crystal  space group  case  method  result
tetragonal magnesium fluoride  -  lithium incorporated on the magnesium sublattice (Li_{Mg})  r2SCAN  distance from the Li atom to its nearest neighbour, F (charge 0) 1.80 Å; displacement of the Li atom from the lattice site (charge 0) 0.29 Å
calcium fluoride  Fm-3m  lithium incorporated on the calcium sublattice (Li_{Ca})  r2SCAN  distance from the Li atom to its nearest neighbour, F (charge +1) 1.93 Å; displacement of the Li atom from the lattice site (charge +1) 0.54 Å; distance from the Li atom to its nearest neighbour, F (charge 0) 2.00 Å; displacement of the Li atom from the lattice site (charge 0) 0.47 Å; distance from the Li atom to its nearest neighbour, F (charge -1) 2.04 Å; displacement of the Li atom from the lattice site (charge -1) 0.60 Å